Computed values

r²SCAN+rVV10 gives the etch step CH2F2(g) → CH2F (on 1 O and 1 Y) + F (on 3 Y) (CH2F2 breaking its C-F bond) on bare bixbyite Y2O3(111) (1.94 nm² cell) a scissile F–C bond length in the transition structure of 2.19 Å and a transition-state imaginary frequency ν‡ (lower limit) of 378 cm-1.
r²SCAN+rVV10 predicts that the etch step CH3F(g) → CH3 (on 3 W) + F (on 1 W) (CH3F breaking its C-F bond) on adsorbate-free W(110) (in-plane supercell area: 1.13 nm2) has a r(F-C) at the TS, bond broken of 1.90 Å and a ν_imag of the transition state (lower bound) of 636 cm-1.